Simulation summary

Crystal & Symmetry & System & Functional & Result \\
\hline
Ti3NiN & Cmcm & start: r²SCAN & G0W0 from r2SCAN & lifetime of electrons at 2 eV by G0W0 4.5 fs; inelastic mean free path of electrons at 2 eV by G0W0 1.0 nm; lifetime of holes at 2 eV by G0W0 5.6 fs; inelastic mean free path of holes at 2 eV by G0W0 0.9 nm; inelastic mean free path of electrons at 5 eV by G0W0 0.2 nm \\
BaLa2ZnS5 & I4/mcm & - & derived from AMSET without the carriers' screening of phonons (r2SCAN's bands fitted to HSE06's, with spin-orbit coupling), and from the phonons' Boltzmann equation (r2SCAN) & peak figure of merit with electrons at 900 K for the lattice scaled from 300 K 0.31 \\
chalcopyrite zinc germanium nitride & - & temperature: 300, mass of: Zn, mass: 40.0 & Boltzmann equation in r2SCAN, with Zn's mass set to 40 & mean lattice thermal conductivity at 300 K by the Boltzmann equation in r2SCAN, with one element's mass changed 79.00 W/(m K); lattice thermal conductivity in its best direction at 300 K by the Boltzmann equation in r2SCAN, with one element's mass changed 89.48 W/(m K); lattice thermal conductivity in its worst direction at 300 K by the Boltzmann equation in r2SCAN, with one element's mass changed 73.76 W/(m K); ratio of the best direction's lattice thermal conductivity to the worst's at 300 K by the Boltzmann equation in r2SCAN, with one element's mass changed 1.21; mean lattice thermal conductivity with one isotope of each element at 300 K by the Boltzmann equation in r2SCAN, with one element's mass changed 86.89 W/(m K); mean width of the phonons, as a share of their frequency, at 300 K by the Boltzmann equation in r2SCAN, with one element's mass changed 0.65 % \\
Sr4PtBi2 & I-42d & - & r2SCAN & density 6.59 g/cm³; energy above competing phases 69 meV/atom; cohesive energy 3.47 eV/atom \\
calcium metagermanate & R-3 & - & r2SCAN & theoretical band gap 4.65 eV \\
CsAcSiO4 & P2_12_12_1 & temperature: 300 & Boltzmann equation in r2SCAN & mean lattice thermal conductivity in r2SCAN at 300 K 1.23 W/(m K); lattice thermal conductivity in its worst direction at 300 K by the Boltzmann equation in r2SCAN 1.15 W/(m K); ratio of the best direction's lattice thermal conductivity to the worst's at 300 K by the Boltzmann equation in r2SCAN 1.15; mean width of the phonons, as a share of their frequency, at 300 K by the Boltzmann equation in r2SCAN 2.70 %; share of the lattice thermal conductivity that is tunnelling between modes at 300 K by the Boltzmann equation in r2SCAN 20.00 % \\
PaTcGe & Pnma & - & r2SCAN & root-mean-square Fermi velocity 1.68 10⁵ m/s \\
MoCoB & Pnma & start: r²SCAN & G0W0 from r2SCAN & lifetime of electrons at 2 eV by G0W0 6.5 fs; inelastic mean free path of electrons at 2 eV by G0W0 1.5 nm; lifetime of holes at 2 eV by G0W0 4.8 fs; inelastic mean free path of holes at 2 eV by G0W0 0.9 nm; inelastic mean free path of electrons at 5 eV by G0W0 0.5 nm \\
CaAu2O6 & P-31m & - & r2SCAN & density 7.41 g/cm³; energy above competing phases 260 meV/atom; cohesive energy 3.59 eV/atom \\
ScInSe2 & R-3m & - & r2SCAN & energy of formation -1.36 eV per atom \\
IrGeAs & Pmn2_1 & - & r2SCAN+rVV10 & net moment 0.00 μB per atom \\
BaSn2S2 (01-12) & P-3m1 & - & r2SCAN+rVV10 & ionization potential 4.17 eV \\
Nb2V4O9 & P-3c1 & gap: HSE06, wavelength: 633, thickness: 200 & r2SCAN+U with independent particles and HSE06's gap, at long wavelengths & long-wave refractive index by independent particles 3.11; long-wave birefringence by independent particles 0.293 \\
NaLiB2C2 & Pbam & - & r2SCAN & shear modulus 113 GPa; Young's modulus 266 GPa \\
BaLu2O4 & Pnma & - & r2SCAN & largest acousto-optic figure of merit for longitudinal sound 0.54 10⁻¹⁵ s³/kg; largest Brillouin figure n⁷p²/ρv 28.0 10⁻⁹ m² s/kg; change of the mean refractive index with pressure 2.20 10⁻³ per GPa; largest stress-optic coefficient 1.32 per TPa \\
SrCa3Al2Ge2O12 & Pm & - & r2SCAN+rVV10, from the Fermi surface & mean plasma frequency 2.22 eV \\